crystal, system, method, remark, result
hydroxylated alpha-phase Al2O3 (0001) with 15.3 × 10¹⁴ bridging OH groups per cm², "Si atom (in Cl2Si; bonded to 2 Cl, and to 3 O of the surface) of the adsorbed product of the step O-H* + O-SiCl3* → (O)2SiCl2* + HCl (earlier: SiCl4 binds at O-H and loses Cl as HCl), 0.73 nm⁻² coverage", r2SCAN+rVV10, the product may have lower forms, shortest bond length Si-Cl 2.19 Å; longest bond length Si-Cl 2.23 Å; shortest bond length Si-O (to the surface) 1.63 Å; longest bond length Si-O (to the surface) 2.02 Å; height above the adsorbate-free surface's top heavy atom 0.8 Å
regular Si-Si bond with added 2 H near the interface of SiO2 on relaxed Si0.25Ge0.75(001), at a depth of 0.7 Å in the Si0.25Ge0.75 from interface 2, HSE06 hybrid DFT, one site in one model; one charge is only metastable; the passivant doesn't stay bonded at the defect; this method missed its lab check, transition level above valence band of Si0.25Ge0.75 (+2/0) -1.34 eV